Formula  System  Method  Remark  Result
non-crystalline In–Ga–Zn oxide with [In]:[Ga]:[Zn] = 2:2:1  O atom (bonded to 3 In and 1 Ga; 2.75 Å from the defect) at interstitial H (charge -1; as H on metal; nearest metals In at 1.9 Å, In at 2.0 Å, Ga at 2.6 Å, Ga at 3.1 Å and In at 3.1 Å)  r2SCAN  such values missed their lab check; a learned potential made the glass; usually not the lowest form at this charge; the sign means little, as η is near 1  C_Q(¹⁷O) -2.66 MHz; quadrupolar asymmetry parameter ηQ 0.91
amorphous ternary oxide containing indium and gallium in a mole ratio of 3 to 1  O atom (bonded to 2 In and 1 Ga; 3.64 Å from the defect) at an O vacancy holding two H (charge 0; as two H on metals; the missing O was bonded to 3 In; nearest metals In at 1.9 Å, In at 2.1 Å, In at 2.1 Å, In at 3.7 Å and In at 3.7 Å)  HSE06 on r2SCAN geometries  such values missed their lab check; a learned potential made the glass  C_Q(¹⁷O) 5.47 MHz
non-crystalline In–Ga–Zn oxide with [In]:[Ga]:[Zn] = 2:1:2  O atom (neighbours Ga at 1.94 Å (which has 3 O), In at 2.21 Å (6 O), In at 2.29 Å (6 O), In at 2.30 Å (6 O); 2.97 Å from the defect) at an O vacancy holding one H (charge +1; as H on metal; the missing O was bonded to 1 In and 2 Ga; nearest metals Ga at 2.1 Å, Ga at 2.4 Å, In at 2.7 Å, Zn at 3.2 Å and Zn at 3.2 Å)  LAK on r2SCAN geometries  such values missed their lab check; a learned potential made the glass; the sign means little, as η is near 1  C_Q(¹⁷O) 2.27 MHz; quadrupolar asymmetry parameter ηQ 0.91
amorphous ternary oxide containing gallium and zinc in a mole ratio of 5 to 1  O atom (bonded to 2 Ga and 1 Zn; 2.77 Å from the defect) at an O vacancy (charge 0; the missing O was bonded to 3 Ga; nearest metals Ga at 1.5 Å, Ga at 1.9 Å, Ga at 2.5 Å, Ga at 3.1 Å and Ga at 3.5 Å)  HSE06 on r2SCAN geometries  such values missed their lab check; a learned potential made the glass  C_Q(¹⁷O) -5.01 MHz